First-principles data

MVS run on rhombohedral BaSrTl2I6 (No. 146), neutral barium-on-thallium antisite defect (Ba_Tl) (site 2 of 2), cell size N_atoms = 30 finished: total spin moment per cell = 1.003 μB, largest on-site spin moment = 0.206 μB
DFT (PBEsol) run on Ga3AlP3Sb (Amm2), Ti substituting for Al, 1 in 4 (remark: doubtful: the moment doesn't fit the electron count, so bands are partly filled on this k-mesh) finished: total spin moment per cell = 0.795 μB, largest on-site spin moment = 0.494 μB
MS0 run on zincblende HgSe (No. 216), mercury-site platinum (Pt_Hg), 1 out of 16 (remark: doubtful: the moment doesn't fit the electron count, so bands are partly filled on this k-mesh) finished: total spin moment per cell = 0.942 μB, largest on-site spin moment = 0.330 μB
WC run on rhombohedral Ge2ZrTiO6 (No. 160), germanium-site lithium (Li_Ge) (site 2 of 2), 1 out of 6 (remark: doubtful) finished: total spin moment per cell = 0.125 μB, largest on-site spin moment = 0.067 μB
AM05 run on rhombohedral Li3CuCl4 (No. 160), neutral copper vacancy (V_Cu), cell size N_atoms = 32 (remark: doubtful: the moment doesn't fit the electron count, so bands are partly filled on this k-mesh) finished: total spin moment per cell = 0.824 μB, largest on-site spin moment = 0.199 μB
DFT (PBEsol) run on wolframite-type InVO4, oxygen-site phosphorus (P_O) (2-fold site), P doping level: 12.5% finished: total spin moment per cell = 1 μB, largest on-site spin moment = 0.427 μB
rev-vdW-DF2 run on orthorhombic SrHfO3 (No. 62), strontium-site potassium (K_Sr), 1 out of 8 (remark: doubtful) finished: total spin moment per cell = 0.001 μB, largest on-site spin moment = 0.000 μB
DFT (r2SCAN) run on cubic KSrRhH6 (No. 216), neutral hydrogen self-interstitial (H_i), cell size N_atoms = 36 finished: total spin moment per cell = 1 μB, largest on-site spin moment = 0.223 μB
PBEsol+D3(BJ) run on trigonal Ba3OS2 (No. 164), neutral barium vacancy (V_Ba) (next to 6 S), cell size N_atoms = 24 finished: total spin moment per cell = 1.95 μB, largest on-site spin moment = 0.151 μB
DFT (PBEsol) run on In4Se3S, P substituting for S (site 2 of 2) in a sheet, 1 in 4 finished: total spin moment per cell = 1 μB, largest on-site spin moment = 0.286 μB
DFT (r2SCAN) run on hexagonal Ru3Rh (No. 187), rhodium-site cobalt (Co_Rh) (site 2 of 2), Co doping level: 16.7% (remark: doubtful) finished: total spin moment per cell = 1.79 μB
DFT (PBEsol) run on tetragonal Ba4SbSe2Br (No. 139), neutral barium vacancy (V_Ba) (next to 2 Br, 2 Sb and 2 Se), cell size N_atoms = 32 (remark: doubtful: the moment doesn't fit the electron count, so bands are partly filled on this k-mesh) finished: total spin moment per cell = 0.713 μB, largest on-site spin moment = 0.164 μB